harmonic transition-state theory on optB88-vdW//rev-vdW-DF2 gives the reaction Ru(PhEt)(chd)* → Ru(PhEt)* + chd* on Ru(10-15) precovered with 5.9 CO per nm² (1.69 nm² cell, PhEt: ethylbenzene, chd: 1,3-cyclohexadiene) (remark: the same calculation in rev-vdW-DF2 missed its lab check on clean surfaces' barriers; a bond is so stretched that an adsorbate may be little more than its pieces; an adsorbate's ring lies on the surface, and has nearly left its metal; the barrier may be far too high, as the path may not begin at the reactant's lowest pose; the barrier may be far too high, as the top wasn't joined to the reactant; no saddle, as the path falls straight to the products; may be too fast, as any rise to the separated fragments isn't counted) a log10 of the rate constant of the forward reaction in s⁻¹ at 200 °C of 7.7, a log10 of the rate constant of the forward reaction in s⁻¹ at 300 °C of 8.7 and a log10 of the rate constant of the forward reaction in s⁻¹ at 400 °C of 9.4.
r2SCAN with a full core hole predicts that a random O atom in amorphous InGaZnO4 (cooled at 270 K/ps) (defect-free) (remark: such values missed their lab check; a learned potential made the glass) has an O K-edge XANES onset at 0.25 Mb (mean of the 8 sites with 2 In and 1 Ga nearest neighbours, broadened by 1 eV, energy scale aligned to the measured ZnO peak) of 531.78 eV, an arithmetic mean of the oxygen K-edge onsets of the 3 sites with bonds to 2 indium, 1 gallium and 1 zinc atoms (defined at 0.25 Mb, 1 eV spectral broadening, energy axis calibrated with the measured ZnO peak) of 532.20 eV, an O K-edge XANES onset at 0.25 Mb (mean of the 3 sites with 2 In and 2 Zn nearest neighbours, broadened by 1 eV, energy scale aligned to the measured ZnO peak) of 531.92 eV, an O K-edge XANES onset at 0.25 Mb (mean of the 5 sites with 3 In and 1 Zn nearest neighbours, broadened by 1 eV, energy scale aligned to the measured ZnO peak) of 531.80 eV, an O K-edge XANES onset at 0.25 Mb (mean of the 5 sites with 1 In and 2 Ga nearest neighbours, broadened by 1 eV, energy scale aligned to the measured ZnO peak) of 532.43 eV and an arithmetic mean of the oxygen K-edge onsets of the 6 sites with bonds to 1 indium, 1 gallium and 1 zinc atoms (defined at 0.25 Mb, 1 eV spectral broadening, energy axis calibrated with the measured ZnO peak) of 531.96 eV.
r2SCAN+rVV10 predicts that Pd(111) with adsorbed Cl₂ and no other surface species or termination layer (coverage 0.95 per nm², reacted: split into 2 × Cl (on Pd), 1 Cl-Cl bond opened) (remark: this method missed its lab check) has an adsorption energy of the reacted state relative to the gas-phase molecule (negative if exothermic) of -4.22 eV.
LAK on r2SCAN geometries predicts that a Zn atom (bonded to 4 O; 3.48 Å from the defect) at an O vacancy holding one H (charge +1; as H on metal; the missing O was bonded to 4 Zn; nearest metals Zn at 1.9 Å, Zn at 1.9 Å, Zn at 2.4 Å, Zn at 3.1 Å and Zn at 3.2 Å) in amorphous In-Zn oxide (In:Zn = 1:2) (remark: such values missed their lab check; a learned potential made the glass) has a ⁶⁷Zn quadrupole coupling constant (C_Q) of -15.4 MHz.
r2SCAN+rVV10 predicts that the band of the Mo-F stretch of F bonded to Mo (the higher in wavenumber of 2 such; one mode per cell) at the reacting site after the step O-H* + MoF6 → O-MoF5* + HF on hydroxylated α-Al₂O₃(0001) (15.3 bridging OH/nm²) (1.4 nm² surface cell) (remark: the product may have lower forms) has a bond length averaged over the stretching bonds of 1.871 angstrom, a longitudinal Cartesian force constant between the bonded atoms of 20.5 eV/Å² and a portion of the band attributable to the stated motion of 77 %.
HISS predicts that O at the N site near the GaN(0001) interface with Al₂O₃ on top (0.9 Å deep in GaN, interface 1, Ga-face (0001) GaN/Al₂O₃) (remark: one site in one model; a metastable level in HSE06; the same calculation in HSE06 missed its lab check) has a thermodynamic charge-state transition energy (0/-1) from the valence band top of GaN of 3.40 eV.
GGA-PBEsol predicts that perovskite BaZrO3 with 2 Sc for Zr and 1 O vacancy in 8 formula units (lowest arrangement found, stress-free, space group Amm2, pseudocubic axes a ≤ b ≤ c, single domain at 0 K and fixed strain) (remark: not checked against measurements; functionals disagree on whether it's polar; its symmetry isn't settled) has a ΔD/(ε_0 ΔE) along c between E = ±1 MV/cm of 51.7, a ΔP_c at 1 MV/cm of 4.49 μC cm⁻² and a W_st (1 MV/cm, E ∥ c) of 2.23 J/cm³.
HSE predicts that the B-Mg pair (BSi–MgSi) in 4H-carborundum (P6₃mc) (4H polytype, charge -1, spin 1, on the quasi-cubic site of Si and the quasi-cubic site of Si, about C1 symmetry, nucleus: C with 3 Si at 1.85 to 1.86 Å and 1 Mg at 2.16 Å, 3.53 Å from the atom with the most spin) (remark: the ground state is unsure) has an isotropic ¹³C hyperfine coupling constant of 22.5 MHz, a b(¹³C) (where A∥ = a + 2b) of 24.5 MHz, a local spin population from Voronoi analysis of 0.524 electrons, a N_s↑ − N_s↓ in the atom's PAW sphere of 0.016 electrons and a p-projected spin magnetization within the atom's PAW sphere of 0.282 electrons.
r2SCAN+rVV10 predicts that a wurtzite Ga₀.₆₇Sc₀.₃₃N(0001) film sandwiched between Rh-terminated RhAl(001) electrodes under short-circuit conditions (8 cation monolayers (ML), ordered zigzag-chain arrangement of the rarer cation, CsCl-type RhAl lattice-matched to the film by strain, ideal abrupt interfaces, one domain, counting starts at the interface at the tail of P) (remark: not checked against measurements) has a g(E_F) for cation layer 1 of 0.041 per eV per cation, a g(E_F) for cation layer 2 of 0.0053 per eV per cation, a g(E_F) for cation layer 3 of 0.00082 per eV per cation, a g(E_F) for cation layer 4 of 0.00018 per eV per cation, a g(E_F) for cation layer 5 of 0.00056 per eV per cation and a g(E_F) for cation layer 6 of 0.0056 per eV per cation.
PBEsol on HSE06 geometries gives the Cl-N pair (ClO–NO) in monoclinic zirconium oxide (charge +1, spin 1/2, on the O site with 3 Zr at a mean 2.09 Å and the O site with 3 Zr at a mean 2.09 Å, about C1 symmetry, nucleus: O with 3 Zr at 2.10 to 2.13 Å, 2.72 Å from the atom with the most spin) (remark: this charge is never the stable one) an isotropic ¹⁷O hyperfine constant A_iso of -16.5 MHz, an anisotropic ¹⁷O hyperfine coupling constant b (A∥ = a + 2b) of -8.09 MHz, a C_Q(¹⁷O) of 1.37 MHz and a local spin population from Voronoi analysis of 0.053 electrons.
r²SCAN gives a single F-for-O substitution in an amorphous oxide with cation composition In:Ga:Zn = 3:1:2 (at the oxygen site with four indium nearest neighbours at 2.08, 2.16, 2.20 and 2.28 Å prior to defect formation) (remark: a learned potential made the glass; not checked against measurements; one site in one model) a Fermi level, counted upwards from the conduction band minimum, at which the ion takes two electrons and parts into a neutral O vacancy and a distant ion (charge +1) of 0.60 eV.
TASK gives H_i in the interfacial region of HfSiO₄ on Si(001) (0.1 Å into the Si from interface 1, the upper (001) face of Si against HfSiO4, bonded to 1 O at charge +1, bonded to 1 Si at charge -1) (remark: one site in one model; one charge is only metastable; includes a wider rearrangement of the stack; its rebonding leaves an atom further out short of a bond; not converged with the cell's size; the same calculation in HSE06 missed its lab check) a +1/0 CTL with respect to the VBM of Si of 1.59 eV.